Computed values

* In4P2AsSb in P-4m2, #115: GGA-PBEsol (remark: without LO-TO splitting) highest-frequency Γ mode without LO–TO splitting 302 cm-1
* HfTi3NbN5 in I4mm, #107: LAK cell volume per atom 10.5 Å³ per atom
* ZnScAlO4 in Imma, on the lattice of ZnGaAlO4: MACE-MPA-0+D3(BJ) (machine-learned potential) B_0 239 GPa
* WO3 in Pm-3m, #221, under biaxial strain of +2% in the (001) plane: GGA-PBE calculated band gap E_g 0.51 eV; vs experimental value: unstrained WO3 (P21/c): band gap = 2.8 eV (approximate)
* BiSbSe2Te, sheet, +0.75% biaxial strain in its plane: HSE06@PBE calculated band gap E_g 1.31 eV
* BaSrHfGeO6 in F-43m, #216: GGA-PBEsol B_0 180 GPa
* PdNi3Si4 in Pm, #6, +3.6% axial strain along [001] at fixed cross-section: r²SCAN density of states within about 0.2 eV of the Fermi energy 0.317 states/eV per atom, uniaxial stress (+ tensile, − compressive) 8.431 GPa
* Zn2GeP2Cl2 in C2: PET-OMat-S+D3(BJ) (machine-learned potential) ΔH_f -0.37 eV/atom